* a Si dangling bond (backed by two Ge and one O) near the interface of HfO2/SiO2 on Si0.75Ge0.25(001) strained to Si, 0.4 Å into the Si0.75Ge0.25 from interface 4, the lower (001) face of Si0.75Ge0.25 against SiO2, total charge +1, reaction: Si-H + H in a bond of the channel → bare Si + H2: r2SCAN (remark: one path at one site in one model; the same calculation in HSE06 missed its lab check) EIS relative to isolated DB⁰ + H₂(g) + h⁺ at the Si₀.₇₅Ge₀.₂₅ VBM -0.27 eV, saddle-point energy referenced to the lone neutral dangling bond, a free H₂ molecule and a hole at the Si₀.₇₅Ge₀.₂₅ VBM 0.95 eV, relative energy of the final state (zero = isolated neutral dangling bond + H₂ gas + hole at EV of Si₀.₇₅Ge₀.₂₅) 0.10 eV
* bare Ru(0001), reaction C4H9S* + H2O → BuSH + OH* at a full inhibitor layer of butanethiol (bound by BuSH → C4H9S* + ½ H2; 5.7 per nm²), 1.57 nm² cell, gas at 10 Pa: transition-state theory on r2SCAN+rVV10 (remark: this method missed its lab check on layers' densities and losses) Arrhenius-form activation energy for release of the gaseous product from the surface at 250 °C 1.19 eV, log10 of the pre-exponential factor for product desorption in s⁻¹ at 250 °C 19.3, decadic logarithm of the rate constant for release of the gaseous product from the surface in s⁻¹ at 250 °C 7.8